Calculated properties

1. AgHg2InS4(010) slab (Cm), 4.1-Å-thick slab: DFT-HSE06 electron affinity 3.7 eV
2. In4Se3S (Pm), sheet, 1 layer: HSE06+D3 (remark: doubtful) electron affinity 4.1 eV
3. CaCO3 (P-1), (001) surface, 18.7 Å film: HISS electron affinity 0.8 eV
4. NiGaF6(10-10) slab (R-3), 5.6-Å-thick slab: DFT-r2SCAN electron affinity 8.3 eV
5. BaAlSnH(11-20) slab (P3m1), 4.6-Å-thick slab: HISS electron affinity 3.0 eV
6. AgCrO3F (C2/m), sheet, 2 layers: r²SCAN+D3(BJ) electron affinity 6.1 eV
7. CdZn4S4Se (I-4m2), (100) surface, 3.9 Å film: DFT-PBEsol electron affinity 3.5 eV
8. BaAl2Te4(101) slab (P4/nbm), 7.8-Å-thick slab: DFT-HSE06 electron affinity 3.1 eV
9. In5N2P3(010) slab (Cm), 7.8-Å-thick slab: HISS electron affinity 4.1 eV
10. ordered In0.5Ga1.5NAs(010) slab (Cm), 3.6-Å-thick slab: DFT-PBEsol electron affinity 3.5 eV
11. 2H-vanadium disulfide, isolated sheet, 1-layer slab: r²SCAN+rVV10 electron affinity 5.8 eV
12. scheelite-type SrZnF4(001) slab, 11.6-Å-thick slab: DFT-PBEsol electron affinity 3.1 eV
13. Sn2Zr3Se8(110) slab (C2/m), 6.7-Å-thick slab: DFT-PBEsol electron affinity 4.6 eV
14. Ba2SnBi2(100) slab (Cmc2_1), 7.0-Å-thick slab: HISS (remark: doubtful) electron affinity 2.7 eV
15. CuInS2 (R3m), (11-20) surface, 3.9 Å film: DFT-HSE06 electron affinity 3.6 eV; vs observed: CuInS2 (chalcopyrite, I-42d): electron affinity = 4.04 eV
16. ordered Li3As0.5Sb0.5(11-20) slab (P-6m2), 11.2-Å-thick slab: rVV10 electron affinity 3.5 eV
17. aluminum tetraoxycarbide(110) slab (Cmc2_1), 9.6-Å-thick slab: DFT-r2SCAN electron affinity 3.8 eV
18. Cs2NbSeCl5(100) slab (I4mm), 7.3-Å-thick slab: HSE12 electron affinity 3.8 eV
19. Li2BaAs2(100) slab (I4/mmm), 6.7-Å-thick slab: DFT-HSE06 electron affinity 2.4 eV
20. ordered Si0.5Ge0.5(0001) slab (P-6m2), 12.9 Å slab, dangling bonds saturated with H: DFT-r2SCAN electron affinity 3.6 eV
21. ThNI, Br substituting for I in a sheet, 12.5% Br: DFT-r2SCAN electron affinity 3.0 eV
22. BaScAuSe3 (P21/m), (010) surface, 6.1 Å film: DFT-HSE06 electron affinity 3.1 eV
23. fergusonite gadolinium niobate(110) slab, 9.6-Å-thick slab: DFT-PBEsol electron affinity 2.4 eV
24. ordered In0.8Al0.2As0.6Sb0.4(010) slab (Cm), 6.5-Å-thick slab: DFT (LDA) electron affinity 4.6 eV